Crystal; Symmetry; System; Method; Remark; Result
CrTiCN; R3m; W substituting for Ti, under +2% of biaxial strain in the (0001) plane, 25% W; r2SCAN; "not the ground state; doubtful"; "density of states within about 0.4 eV of the Fermi level 0.253 states/eV per atom; spin polarisation near the Fermi level -17.87 %"
B2 ScAl; Pm-3m; Ta substituting for Sc, 1 in 16; LDA (VWN); -; density of states within about 0.4 eV of the Fermi level 0.574 states/eV per atom
HfMoN2; P3m1; neutral Hf vacancy, 36-atom cell; r2SCAN+SOC; -; density of states within about 0.4 eV of the Fermi level 0.470 states/eV per atom
cubic PdSe2; Pa-3; -; WC; -; density of states within about 0.4 eV of the Fermi level 0.567 states/eV per atom
hexagonal SnSb; P63/mmc; -; PBEsol; -; density of states within about 0.4 eV of the Fermi level 0.480 states/eV per atom
cubic Li8Na4Hg3Pb; Pm-3m; -; AM05; -; density of states within about 0.4 eV of the Fermi level 0.466 states/eV per atom
orthorhombic VWGe2Si2; Amm2; -; r2SCAN+rVV10; -; density of states within about 0.4 eV of the Fermi level 0.326 states/eV per atom
4H-NbSe2; -; point defect I(Se) (site 2 of 4), 1/24 substitution; PBEsol; doubtful; density of states within about 0.4 eV of the Fermi level 0.682 states/eV per atom
TaW6Mo; R-3m; neutral Mo vacancy, 32-atom cell; BLYP; -; density of states within about 0.4 eV of the Fermi level 0.539 states/eV per atom
rhombohedral AlSi2; R-3m; -; WC; doubtful; density of states within about 0.4 eV of the Fermi level 0.327 states/eV per atom
NbSi3C4; P3m1; Ga substituting for Nb, 1 in 4; PBEsol; -; density of states within about 0.4 eV of the Fermi level 0.155 states/eV per atom
hexagonal TiAs; P63/mmc; (11-20) slab, 9.0 Å slab; PBEsol; -; density of states within about 0.4 eV of the Fermi level 0.754 states/eV per atom
hexagonal MgGa3; P63/mmc; point defect Cd(Mg), 1/6 substitution; AM05; -; density of states within about 0.4 eV of the Fermi level 0.402 states/eV per atom
orthorhombic ordered PtGe0.5Si0.5; Pmc21; neutral point defect V(Ge), calculated in a cell of 32 atoms; PBEsol; -; density of states within about 0.4 eV of the Fermi level 0.251 states/eV per atom
HfZrCSi; Pmc21; -; r2SCAN+D3(BJ); -; density of states within about 0.4 eV of the Fermi level 0.262 states/eV per atom
WC-type TaN; -; point defect S(N), 1/18 substitution; r2SCAN+SOC; -; density of states within about 0.4 eV of the Fermi level 0.082 states/eV per atom
InBSb2; P-4m2; Zn substituting for In, 25% Zn; PBE; -; density of states within about 0.4 eV of the Fermi level 0.235 states/eV per atom
hexagonal close-packed Al; -; point defect Mg(Al), 1/48 substitution; PBEsol; -; density of states within about 0.4 eV of the Fermi level 0.394 states/eV per atom
Ti2HfVGe4Si4; C222; -; PBE; -; "density of states within about 0.4 eV of the Fermi level 0.344 states/eV per atom; energy of mixing from TiVGe2Si2 and TiHfGe2Si2 in the F222 structure -2.620 meV/atom"
TiO; P-62m; Pb substituting for Ti (6-fold site), 5.56% Pb; rev-vdW-DF2; -; density of states within about 0.4 eV of the Fermi level 0.212 states/eV per atom
monoclinic Ti3Co2NiSi2Ge; Pm; -; PBE; -; "density of states within about 0.4 eV of the Fermi level 0.793 states/eV per atom; energy of mixing from Ti3Co2NiSi3 and Ti3Co2NiGe3 in the Amm2 structure -6.448 meV/atom"
monoclinic Ir2PtPdSi4; Pm; point defect In(Si) (site 4 of 4), 25% In doping; PBE; -; density of states within about 0.4 eV of the Fermi level 0.276 states/eV per atom
bcc In; -; -; PBEsol; doubtful; density of states within about 0.4 eV of the Fermi level 0.565 states/eV per atom
triclinic NbMoGe2Si2; P1; -; AM05; -; density of states within about 0.4 eV of the Fermi level 0.291 states/eV per atom
TaNbWRu9; P3m1; -; PBE; -; density of states within about 0.4 eV of the Fermi level 1.024 states/eV per atom
cubic Ag3Zn; Pm-3m; neutral point defect V(Ag), calculated in a cell of 32 atoms; PBE; -; density of states within about 0.4 eV of the Fermi level 0.275 states/eV per atom
tetragonal YPtZn; I4mm; point defect Cu(Zn), 20% Cu doping; PBE; -; density of states within about 0.4 eV of the Fermi level 0.384 states/eV per atom
hexagonal close-packed Ag; -; neutral point defect H(i), calculated in a cell of 36 atoms; PBEsol; doubtful; density of states within about 0.4 eV of the Fermi level 0.260 states/eV per atom
trigonal HfNb2CN2; P-3m1; point defect Zr(Hf), 1/4 substitution; PBE; -; density of states within about 0.4 eV of the Fermi level 0.360 states/eV per atom
MoWMn2Co4P4; Pm; -; PBE; -; "density of states within about 0.4 eV of the Fermi level 0.748 states/eV per atom; spin polarisation near the Fermi level 3.33 %; largest spin moment on one atom 2.733 μB"
tetragonal MgNiH2; P4/mmm; neutral point defect V(Mg), biaxially strained by +1% in the (001) plane (ordered-cell indices), supercell of 32 atoms; vdW-DF-cx; -; density of states within about 0.4 eV of the Fermi level 0.178 states/eV per atom
tetragonal TiTaRu2; P4/mmm; neutral point defect Ta(Ru), calculated in a cell of 32 atoms; PBEsol; doubtful; density of states within about 0.4 eV of the Fermi level 0.566 states/eV per atom